DFT results

Formula, Functional, Remark, Result
"loss of one H atom from adsorbed CHCCHCCCHCHO to the Ru(10-11) surface, leaving CHCCHCCCHCO* and H*", harmonic transition-state theory on RPBE//rev-vdW-DF2, -, "base-10 logarithm of the forward reaction rate constant in s⁻¹ at 200 °C 12.5; base-10 logarithm of the forward reaction rate constant in s⁻¹ at 300 °C 12.6; base-10 logarithm of the forward reaction rate constant in s⁻¹ at 400 °C 12.6; 300 °C reverse rate constant per site at unit coverages, log10(k/s⁻¹) 7.0; log10 of the reactive sticking coefficient at 300 °C 0.0"
surface reaction MoO2Cl2(ads) + SiH3(ads) → MoO2Cl(ads) + SiH3Cl(ads) on Mo(321), harmonic transition-state theory on r²SCAN+rVV10//rev-vdW-DF2, "the same calculation in rev-vdW-DF2 missed its lab check on barriers; only an estimate, as no saddle converged; further bonds break past the saddle", "log10 of the forward rate constant in s⁻¹ at 200 °C, per site at unit coverages -5.6; log10 of the forward rate constant in s⁻¹ at 300 °C, per site at unit coverages -2.1; log10 of the forward rate constant in s⁻¹ at 400 °C, per site at unit coverages 0.4; 300 °C reverse rate constant per site at unit coverages, log10(k/s⁻¹) 9.0"
the reaction CNH* → NH* + C* on Rh(111), harmonic transition-state theory on rev-vdW-DF2, this method missed its lab check on barriers, "base-10 logarithm of the forward reaction rate constant in s⁻¹ at 200 °C -3.4; base-10 logarithm of the forward reaction rate constant in s⁻¹ at 300 °C -0.8; base-10 logarithm of the forward reaction rate constant in s⁻¹ at 400 °C 1.1; 300 °C reverse rate constant per site at unit coverages, log10(k/s⁻¹) -2.1"